First-principles data

According to DFT (r2SCAN), ordered Cs$_{0.5}$Rb$_{0.5}$H$_{2}$N (Pm) (ε$_{biax}$ = +3% in the (001) plane) has a d$_{max}$ from H to its first coordination shell of 1.025 Å and a perpendicular strain ε$_{⊥}$ along the (001) normal of -1.889 %.